Calculated properties

## m-HfO₂, Mg–Ta complex (Mg_Hf–Ta_Hf), charge -2, spin 1/2, about C1 symmetry, nucleus: Hf with 7 O at 2.06 to 2.24 Å, 3.44 Å from the atom with the most spin
r2SCAN on HSE06 geometries results
remark: hardly checked against measurements for such a metal; the isotropic part lacks core polarization
isotropic hyperfine coupling constant of ¹⁷⁷Hf: 10.3 MHz
¹⁷⁷Hf anisotropic hyperfine parameter b (A∥ = a + 2b): 0.50 MHz

## zinc-blende-type GaN alloyed with Li and Si at cation fractions of 12.5% and 25%, respectively, 0 GPa, Ga₃₀Si₁₂Li₆N₄₈ quasirandom supercell, single configuration
r2SCAN+rVV10 results
mean Bader net atomic charge on gallium: 1.65 e
mean Bader net atomic charge on lithium: 0.87 e
mean Bader net atomic charge on silicon: 3.15 e
mean Bader net atomic charge on nitrogen: -1.93 e

## ZrHfO₄ in P2₁, no. 4, Re substituting for Hf, alloy with ordered site occupancies
DD-RSH-CAM results
remark: spin-orbit coupling matters here, and is left out; less sure for a partly filled d or f shell; an unsure finite-size correction
(-3/-5) thermodynamic transition level above the valence band edge: 5.75 eV
(-3/-5) thermodynamic transition level below the conduction band edge: 0.97 eV

## α-cristobalite SiO₂(101) surface with 4.9 single silanol groups per nm², C atom (in CHNiO2; bonded to H, 2 O and Ni) of the adsorbed product of the step O-Ni(C5H5)* + HCOOH → O-Ni(O2CH)* + CpH (earlier: NiCp2 binds at O-H and loses Cp as CpH), θ = 0.61 nm⁻²
PBEsol ΔSCF on r2SCAN+rVV10 geometries results
remark: not checked against measurements; the product may have lower forms; less sure, as electrons probably drifted into a level that the hole pulls down
ΔEb(C 1s) relative to the C site with bonds to H and 2 O in an isolated HCOOH molecule: -1.44 eV

## beta-Ga2O3 in C2/m, Al on Ga's site next to Mg on Ga's site, charge 0, spin 1/2, on the Ga site with 6 O at a mean 2.00 Å and the Ga site with 6 O at a mean 2.00 Å, about C1 symmetry, nucleus: O with 2 Ga at 1.86 Å and 1 Al at 1.88 Å, 2.65 Å from the atom with the most spin
HSE results
smallest-magnitude principal value of the ¹⁷O hyperfine tensor: -0.17 MHz
¹⁷O A-tensor eigenvalue of intermediate magnitude: -0.40 MHz
principal component of A(¹⁷O) with the largest absolute value: -26.7 MHz
core contribution to the ¹⁷O Fermi contact term: 7.14 MHz

## H₃PO₄-mediated Si–N bond breaking with H₃O⁺ participation in the Si(NHSiH₃)₃-NH₂ cluster model of SiN_x in aqueous media, 1 M pre-complexed etchant, +3 explicit H2O, associative route
ωB97M-V/C-PCM//B3LYP-D4 results
remark: this method missed its lab check; the change with temperature is unreliable; ωB97M-V's Si-N barriers are far below those from measured etch rates
log10(k_Eyring/s⁻¹) per bond at 80 °C with 1 mol/L pre-associated etchant: 10.1
log10(k_Eyring/s⁻¹) per bond at 160 °C with 1 mol/L pre-associated etchant: 8.4

## GaN, Al–Mn complex (Al_Ga–Mn_Ga), charge +1, spin 3/2, about C1 symmetry, nucleus: Ga with 4 N at 1.93 to 2.00 Å, 3.19 Å from the atom with the most spin
PBEsol on HSE06 geometries results
⁶⁹Ga quadrupolar coupling constant CQ: 15.7 MHz
Voronoi spin population of the atom: 0.013 electrons

## GaAlAs2 (P-4m2) with Si on 1.56% of the As sites (3.4×10²⁰ cm⁻³), ordered alloy, periodic array of neutral dopants, at the undoped r2SCAN lattice, no spin-orbit coupling
r²SCAN results
remark: the same calculation in HSE06 missed its lab check
c-axis optical mass m*_opt (undoped host, rigid bands, same hole concentration): 0.465 m_e
optical mass for E ⊥ c in the rigid-band model of the undoped crystal at matched hole density: 0.469 m_e